Calculated properties

C [Fd-3m], Be on C's site next to S on C's site, charge -1, spin 1/2, about Cs symmetry, nucleus: C with 3 C at 1.51 to 1.55 Å and 1 S at 1.70 Å, 1.7 Å from the atom with the most spin, mean of 2 alike by DD-PBE0 on HSE06 geometries -> ¹³C isotropic hyperfine parameter a<sub>iso</sub> 67.4 MHz, axial component b of the carbon-13 hyperfine tensor (A∥ = a + 2b) 4.04 MHz, net unpaired spin inside the atomic Voronoi polyhedron 0.053 electrons
sapphire (Al<sub>2</sub>O<sub>3</sub>), C<sub>O</sub>–C<sub>O</sub> complex, charge +1, spin 1/2, about C1 symmetry, nucleus: C with 1 C at 1.32 Å and 3 Al at 2.04 to 2.10 Å, part of the defect, 1.32 Å from the atom with the most spin by r2SCAN on HSE06 geometries (remark: in a test radical the isotropic part was over 25% off the all-electron value) -> ¹³C isotropic hyperfine parameter a<sub>iso</sub> 6.40 MHz, axial component b of the carbon-13 hyperfine tensor (A∥ = a + 2b) 31.1 MHz
4H-SiC, Mg<sub>Si</sub>–B<sub>Si</sub> complex, 4H polytype, charge -1, spin 1, on the quasi-cubic site of Si and the quasi-cubic site of Si, about C1 symmetry, nucleus: C with 1 B at 1.67 Å, 2 Si at 1.88 to 1.89 Å and 1 Mg at 2.16 Å, with the most spin by PBEsol on HSE06 geometries (remark: the ground state is unsure) -> ¹³C isotropic hyperfine parameter a<sub>iso</sub> 20.7 MHz, axial component b of the carbon-13 hyperfine tensor (A∥ = a + 2b) 20.7 MHz, net unpaired spin inside the atomic Voronoi polyhedron 0.473 electrons
α-quartz SiO2 [P3221], C on Si's site next to S on O's site, charge +1, spin 1/2, about C1 symmetry, nucleus: C with 3 O at 1.28 Å, part of the defect, 2.71 Å from the atom with the most spin by PBEsol on HSE06 geometries -> ¹³C isotropic hyperfine parameter a<sub>iso</sub> -0.10 MHz, axial component b of the carbon-13 hyperfine tensor (A∥ = a + 2b) 0.54 MHz, net unpaired spin inside the atomic Voronoi polyhedron -0.002 electrons
sinoite (Si<sub>2</sub>N<sub>2</sub>O), C<sub>N</sub>–C<sub>N</sub> complex, charge -1, spin 1/2, about C1 symmetry, nucleus: C with 3 Si at 1.75 to 1.76 Å, part of the defect, 2.82 Å from the atom with the most spin by r2SCAN on HSE06 geometries (remark: in a test radical the isotropic part was over 25% off the all-electron value) -> ¹³C isotropic hyperfine parameter a<sub>iso</sub> 63.5 MHz, axial component b of the carbon-13 hyperfine tensor (A∥ = a + 2b) 19.1 MHz
o-HfO<sub>2</sub> [No. 29], C<sub>O</sub>–C<sub>O</sub> complex, charge -1, spin 1/2, on the O site with 4 Hf at a mean 2.18 Å and the O site with 4 Hf at a mean 2.18 Å, about C1 symmetry, nucleus: C with 1 C at 1.48 Å and 4 Hf at 2.14 to 2.45 Å, part of the defect, 1.48 Å from the atom with the most spin by DFT-HSE06 (remark: the electron may be partly the host's own) -> ¹³C isotropic hyperfine parameter a<sub>iso</sub> -1.57 MHz, axial component b of the carbon-13 hyperfine tensor (A∥ = a + 2b) 17.8 MHz, net unpaired spin inside the atomic Voronoi polyhedron 0.210 electrons, N<sub>s</sub>↑ − N<sub>s</sub>↓ in the atom's PAW sphere 0.003 electrons, N<sub>p</sub>↑ − N<sub>p</sub>↓ in the atom's PAW sphere 0.088 electrons